When an ordered alloy with Cd on 1 of 8 In sites in InP (F-43m) (neutral In7CdP8 cell of symmetry F-43m, in tension along [111], other stresses relaxed) is calculated with r2SCAN, the transverse strain ε_[1$\bar{1}$0] under an applied tensile strain of 1% is -0.3 %, the transverse strain ε_[1$\bar{1}$0] under an applied tensile strain of 2.5% is -0.7 %, the transverse strain ε_[1$\bar{1}$0] under an applied tensile strain of 5% is -1.3 %, the transverse strain ε_[1$\bar{1}$0] under an applied tensile strain of 7.5% is -1.8 %, the transverse strain ε_[1$\bar{1}$0] under an applied tensile strain of 10% is -2.2 % and the transverse strain ε_[1$\bar{1}$0] under an applied tensile strain of 12.5% is -2.5 %.
We ran ωB97X-D3(BJ) on gaseous Mo(BCl2NC(CH3)3)((CH3)3CN)Cl3 and found that its dipole moment is 4.03 D.
When the reaction W-O + H2O → W-OH + H-O of one molecule with one W-O bond in amorphous WO3 (at one 1.83 Å bond picked as typical, with the attacked W bonded to 6 O, and the leaving O to 2 W at an angle of 112° to the bond) is calculated with rev-vdW-DF2 on r2SCAN+rVV10 geometries (remark: not checked against measurements; a learned potential made the glass; other bonds change too; its cells are open ones, with large voids; the search is unsure in glasses with a metal), the ΔE(free molecule + empty glass → pre-reaction complex) is -1.17 eV.
We ran HSE06 on a substitutional Mn impurity in diamond (C) (charge +1, spin 1, about C3v symmetry, nucleus: C with 4 C at 1.53 to 1.55 Å, 3.91 Å from the atom with the most spin, mean of 12 alike) and found that its ¹³C hyperfine A-tensor eigenvalue closest to zero is -1.02 MHz, its intermediate-magnitude principal value of the ¹³C hyperfine tensor is -1.25 MHz, its ¹³C hyperfine principal value A$_{zz}$ (largest in magnitude) is -1.63 MHz and its core-polarization contribution to the ¹³C isotropic hyperfine coupling constant is 0.36 MHz.
When a surface O atom (bonded to 3 Ti, and to Ti of the adsorbate; 0.5 Å below the adsorbate-free surface's top heavy atom) beside the adsorbed product of the step Ti(OiPr)4 → Ti(OiPr)3* + OiPr* on bare, unpassivated (101) surface of the anatase polymorph of TiO$_{2}$ (coverage = 0.86/nm2) is calculated with HSE06 ΔSCF on r2SCAN+rVV10 geometries (remark: its lab check passed, but had no case like this; the product may have lower forms), the O 1s core ionization energy (relative to the vacuum level of the surface with no adsorbate, calibrated using one experimental peak) is 536.14 eV and the ΔBE(O 1s) vs. the substrate peak is 0.49 eV.
When a vacancy of Cd in zinc-blende CdTe (F-43m) (net spin 1 μB at charge -1 and 0 μB at charge -2) is calculated with DD-r2SCAN (remark: one charge is never the lowest (negative U); from an extrapolated curve; such values missed their lab check), the relaxation energy in charge state -1, from the equilibrium geometry of charge state -2 is 0.19 eV and the S$_{HR}$ in charge state -1, from the geometry of charge state -2 is 28.
We ran r2SCAN on an In atom (bonded to 5 O; 3.40 Å from the defect) at interstitial H (charge -1; as a hydroxyl; nearest metals Ga at 2.3 Å, Zn at 2.6 Å, In at 2.7 Å, Ga at 2.8 Å and In at 2.8 Å) in amorphous In-Ga-Zn oxide (In:Ga:Zn = 3:1:2) (remark: not checked against measurements; a learned potential made the glass; it may ionize in a larger cell; metals trap two of the electrons, and in HSE06 such forms are almost never as stable as charge +1; without the cell's charged background, about 0.2 eV higher per unit of positive charge; with the core hole its sign may differ) and found that its initial-state ΔBE(In 1s) vs. the In mean in the defect-free film is 0.34 eV and its In 1s binding energy shift without final-state effects, relative to the same atom in the absence of the defect is 0.02 eV.
We ran binary-encounter-Bethe (BEB) theory on Hartree-Fock orbitals with an ωB97M-V threshold on gaseous V(NtBu)F3 (name: (tert-butylimido)trifluorovanadium) (remark: not checked against measurements; its ionization threshold is unsure) and found that its maximum total electron ionization cross section σ$_{max}$ is 16.6 Å² and its electron energy at the ionization cross section maximum is 94 eV.
We ran ωB97X-D3(BJ) on the gas-phase ligand exchange MoI4 + Zn(C2H5)2 → Mo(C2H5)I3 + Zn(C2H5)I and found that its entropy of activation at 298 K and 1 bar relative to the separated reactants on the triplet path is -193.4 J/(mol K) and its zero-point energy contribution to the activation enthalpy relative to the separated reactants on the triplet pathway is 4.5 kJ mol⁻¹.
When the CHC(O)O* + O* → CC(O)O* + OH* step on the (100) surface of Ir is calculated with RPBE//rev-vdW-DF2 (remark: not checked against measurements), the reaction energy at infinite separation of the adsorbed species is 0.06 eV.
We ran HISS on an H interstitial defect near the SiO$_{2}$–GaN(1$\bar{1}$00) interface (2.9 Å inside a-SiO$_{2}$ from interface 2, coordinated by 1 O (q = +1) or 2 Ga (q = -1)) (remark: one site in one model; shallow levels aren't counted; its depth differs with its charge) and found that its defect charge q stable over the whole GaN bandgap is 1 e.
When an In atom (bonded to 5 O at 2.05 to 2.25 Å) in amorphous phase of In-Ga-Zn-O with 2:3:1 cation stoichiometry (sample 5, generated by quenching, no defect introduced) is calculated with HSE06 on r2SCAN geometries (remark: such values missed their lab check, which had only other elements; a learned potential made the glass; the sign means little, as η is near 1), the ¹¹⁵In C_Q is 195 MHz.
We ran r2SCAN on Li diffusing by the vacancy mechanism in cubic AuAl$_{2}$ (Fm$\bar{3}$m) (Al-site substitutional–vacancy pair, vacancy also on the Al site) (remark: this method missed its lab check) and found that its Q at fixed vacancy concentration is 1.04 eV.
We ran HISS on an O vacancy with added S near the interface of amorphous HfO2 on amorphous SiO2 (1.2 Å into the amorphous HfO2 from interface 1) (remark: one site in one model; the defect moves or rebonds away from this site; includes a wider rearrangement of the stack; the same calculation in HSE06 missed its lab check) and found that its trap energy E$_{T}$ − E$_{V}$ for the +4/0 transition, with respect to the a-HfO$_{2}$ valence band is 2.63 eV.
We ran G0W0@ωB97X-D3(BJ)//ωB97X-D3(BJ) on gaseous BMe2(dmp) (name: (3-dimethylaminopropyl)dimethylborane) (remark: not checked against measurements) and found that its negative of the energy of occupied level 19 relative to vacuum, counted from the highest, degenerate levels grouped is 20.8 eV, its negative of the energy of occupied level 20 relative to vacuum, counted from the highest, degenerate levels grouped is 21.8 eV, its negative of the energy of occupied level 21 relative to vacuum, counted from the highest, degenerate levels grouped is 22.4 eV, its negative of the energy of occupied level 22 relative to vacuum, counted from the highest, degenerate levels grouped is 23.7 eV, its negative of the energy of occupied level 23 relative to vacuum, counted from the highest, degenerate levels grouped is 24.7 eV and its negative of the energy of occupied level 24 relative to vacuum, counted from the highest, degenerate levels grouped is 29.7 eV.
When the band of the umbrella of CH3 bonded to C (2 modes per cell) at the reacting site after the step O-H* + Hf(MeCp)2Me(OMe) → O-Hf(MeCp)2Me* + MeOH on hydroxylated α-cristobalite SiO$_{2}$(101) (single silanols, 4.9 OH/nm²) (1.6 nm² supercell) is calculated with PBEsol (remark: not checked against measurements; the product may have lower forms), the IR intensity per cell from the dynamic dipole normal to the surface is 0.9 km/mol.
We ran optB88-vdW//rev-vdW-DF2 on Hf(CH3)2Cp2 adsorbed on Si-terminated HfSi(210) (axes b < c < a) (remark: the same calculation in rev-vdW-DF2 missed its lab check) and found that its binding energy to the surface (negative if bound) is -1.37 eV and its formation energy w.r.t. Hf(s) + CH$_{4}$(g) + H$_{2}$(g) is 9.40 eV.
When the reaction TaI5(g) + 3/2 [AlI3]2(g) + 7 H2(g) → Al3Ta(s) + 14 HI(g) is calculated with optB88-vdW//rev-vdW-DF2 (remark: this method missed its lab check, putting depositions too far uphill), the ΔE$_{el}$ for the reaction is 12.84 eV, the ΔG$_{rxn}$ (200 °C, each gas at 1 bar) is 9.17 eV, the ΔG$_{rxn}$ (300 °C, each gas at 1 bar) is 8.51 eV and the ΔG$_{rxn}$ (400 °C, each gas at 1 bar) is 7.85 eV.
When an unsupported (100) nanosheet comprising 6 cationic layers of orthorhombic Pca21-ZrO$_{2}$ (calcium substituted for zirconium in the second cation layer, 1 Ca and 1 oxygen vacancy per 51 Å² (1×2) cell, bare surfaces, polar axis along c) is calculated with r2SCAN+rVV10 (remark: not checked against measurements; the k-mesh can miss a band edge), the E$_{vac}$ − E$_{VBM}$ at the surface closest to the dopants is 8.11 eV, the VBM depth below the far-side vacuum level is 7.58 eV, the electron affinity of the surface near the dopants is 4.12 eV, the electron affinity χ on the far side of the film is 3.59 eV and the theoretical bandgap (counting any surface states) is 3.99 eV.
We ran rev-vdW-DF2//r2SCAN+rVV10 on pyridine adsorbed on clean GaSb(110) (molecularly adsorbed at 0.63 per nm²) (remark: the same calculation in r2SCAN+rVV10 missed its lab check) and found that its ΔE$_{ads}$ (negative means binding) is -1.11 eV.
We ran r2SCAN+rVV10 on the band of the symmetric Ru-C stretch of CH3 bonded to three Ru (one mode per cell) at the reacting site after the step AlMe3 → AlMe2* + Me* on p(2×2)-O on Ru(0001) at a quarter monolayer in hcp hollows (1.0 nm² supercell) (remark: the product may have lower forms) and found that its average bond length for the stretching mode is 2.328 Å and its longitudinal Cartesian force constant between the bonded atoms is 1.7 eV/Å².
We ran ωB97X-D3(BJ) on gas-phase CH$_{3}$CH$_{2}$I activation by RuH$_{2}$(PF$_{3}$)$_{3}$ through oxidative addition to yield RuH$_{2}$(C$_{2}$H$_{5}$)I(PF$_{3}$)$_{3}$ and found that its first reactant's Hirshfeld charge on ruthenium is 0.06 e, its C–I bond length (reacting bond, second reactant) is 2.13 Å, its C-I Mayer BO (reacting bond, reactant 2) is 1.03 and its q$_{Hirshfeld}$(C) at the reaction site in reactant 2 is -0.08 e.
When an O atom (bonded to 2 Ga and 1 Zn at 1.84 to 1.98 Å) in amorphous phase of In-Ga-Zn-O with 1:2:1 cation stoichiometry (sample 7, generated by quenching, no defect introduced) is calculated with HSE06 on r2SCAN geometries (remark: such values missed their lab check; a learned potential made the glass), the NQCC C_Q for ¹⁷O is 3.97 MHz.
We ran HISS on Cu_In near the a-HfO$_{2}$/a-In$_{3}$GaZn$_{2}$O$_{8}$ interface (0.6 Å into the amorphous In3GaZn2O8 from interface 2, at a site bonded to 6 O, Fermi level at the VBM of amorphous In3GaZn2O8, against fcc Cu and tetragonal In) (remark: one site in one model; a hybrid's energy for a metal is a doubtful reference; not checked against measurements) and found that its E^f (q = -1) is 5.56 eV and its E^f (q = -2) is 9.61 eV.